Ag6AsPSe8 (space group Pm) by DFT (r2SCAN) -> cell volume per atom 24.8 Å^3/atom
Sr2ZnNSb (space group P21/m, monoclinic) by SevenNet-0 (machine-learned potential) -> bulk modulus K 38 GPa
CaNbB4 (space group P6/mmm, hexagonal) by DFT (r2SCAN) -> electronic DOS in a window of about ±0.2 eV centered on the Fermi energy 0.319 states/eV per atom, G_VRH 190.4 GPa, modulus of elasticity (Hill average) 430.0 GPa, elastic modulus C11 506.9 GPa, elastic modulus C12 50.12 GPa, elastic modulus C13 65.76 GPa
Sn6GeSi5 (space group P3m1, trigonal) by optB88-vdW -> calculated bandgap energy 0.00 eV
BaIrSiO6 (space group P312, trigonal), in the unit cell of BaIrGeO6 by hybrid DFT (HSE06) -> maximum spin magnetic moment on a single atom 1.569 μ_B
chromium sulfide chloride (space group Pmmn, orthorhombic), -1% biaxial strain parallel to (001) by rev-vdW-DF2 -> cell volume per atom 19.6 Å^3/atom
MgAu2Ga (space group Fm-3m, cubic), in the unit cell of MgAu2Al by revTPSS (remark: doubtful) -> average Fermi velocity 11.38 10⁵ m/s
Rh2O3(II)-type Fe2O3 (space group Pbcn), -1.5% biaxial strain in the (100) plane by DFT (r2SCAN) -> magnetic moment 2.00 Bohr magnetons per atom; vs lab value: unstrained Fe2O3 (maghemite (γ)): saturation moment per atom 0.472 μB (0 K)
Ni3Ag6InSb (space group Cm, monoclinic) by DFT-LDA -> calculated bandgap energy 0.00 eV
CoIn2TiO6 (space group R3, rhombohedral), +2.25% biaxial strain in (0001), no Poisson relaxation by DFT (PBEsol) (remark: doubtful: the gap is so narrow that the bands may be inverted) -> CBM effective mass 1.40 m0
Ti2TaMoCu2 (space group P4mm, tetragonal) by DFT (r2SCAN) -> electronic DOS in a window of about ±0.2 eV centered on the Fermi energy 0.742 states/eV per atom
PbVO3 (space group P21/m, monoclinic), magnetic ordering: ferromagnetic by DFT (r2SCAN) -> magnetic moment 0.20 Bohr magnetons per atom